DFT results

compound; system; method; remark; result
monoclinic HfO2(001) hydroxylated to 7.6 bridged OH groups/nm²; "N atom (in C6H16HfN2; bonded to 2 C and Hf, and to Hf of the surface) of the adsorbed product of the step O-H* + O-Hf(NEtMe)3* → (O)2Hf(NEtMe)2* + HNEtMe (earlier: Hf(NEtMe)4 binds at O-H and loses NEtMe as HNEtMe), coverage 0.95 per nm²"; r2SCAN ΔSCF on r2SCAN+rVV10 geometries; "not checked against measurements; the product may have lower forms"; "core-level N 1s binding-energy shift (relative to N bonded to 2 C and Hf in gaseous Hf(NEtMe)4) 0.07 eV; initial-state part of the N 1s shift (relative to N bonded to 2 C and Hf in gaseous Hf(NEtMe)4) 0.93 eV; final-state (screening) part of the N 1s shift (relative to N bonded to 2 C and Hf in gaseous Hf(NEtMe)4) -0.86 eV"
(0001) surface of α-quartz (SiO2) with 9.7 geminal silanol groups per nm²; "N atom (in C11H25HfN3; bonded to H, 2 C and Hf; donating an H bond to O; N-C 1.47 to 1.48 Å, N-Hf 2.39 Å) of reacted HfCp(NMe2)3 (turned into C11H25HfN3 (with H2 from the slab, on O)), coverage 0.70 per nm²"; PBEsol ΔSCF on r2SCAN+rVV10 geometries; "not checked against measurements; other products may be lower"; core-level N 1s binding-energy shift (relative to N bonded to 2 C and Hf in gaseous HfCp(NMe2)3) 3.00 eV
Ru(0001)-p(2×2)-O (θ = 1/4, hcp sites); N atom (bonded to 3 H, and to Ru of the surface) of intact adsorbed NH3, coverage 0.99 per nm²; PBEsol ΔSCF on r2SCAN+rVV10 geometries; not checked against measurements; core-level N 1s binding-energy shift (relative to N bonded to 3 H in gaseous NH3, after adding the adsorbate-free surface's work function) -0.16 eV
β-Si3N4(0001) termination carrying 6.0 NH2 + 6.0 NH per nm²; "N atom (bonded to 2 C and Al; accepting an H bond from N; one of 3 alike) of intact adsorbed Al(NMe2)3, coverage 0.67 per nm²"; r2SCAN ΔSCF on r2SCAN+rVV10 geometries; not checked against measurements; "core-level N 1s binding-energy shift (relative to N bonded to 2 C and Al in gaseous Al(NMe2)3) -2.22 eV; initial-state part of the N 1s shift (relative to N bonded to 2 C and Al in gaseous Al(NMe2)3) -1.36 eV; final-state (screening) part of the N 1s shift (relative to N bonded to 2 C and Al in gaseous Al(NMe2)3) -0.86 eV"